Simulation summary

Crystal & Symmetry & System & Functional & Result \\
\hline
Ba$_3$IrO$_5$ & Immm, orthorhombic & (001) surface & RPBE & ΔE_H (RPBE) -0.31 eV; ΔE_S (RPBE) 0.22 eV; hydrogen adsorption energy minus sulfur adsorption energy calculated with the RPBE functional -0.53 eV \\
Y3MnAu5 & R-3 & (0001) surface, slab: large & RPBE & ΔE_H (RPBE) -0.065 eV \\
CuZr4S8 & F-43m & (100) surface & RPBE & ΔE_H (RPBE) 0.54 eV \\
B$_2$FeRh$_5$Sc$_2$ & P4/mbm, tetragonal & (311) surface, slab: large & RPBE & ΔE_H (RPBE) -0.70 eV; ΔE_S (RPBE) -2.39 eV; hydrogen adsorption energy minus sulfur adsorption energy calculated with the RPBE functional 1.69 eV \\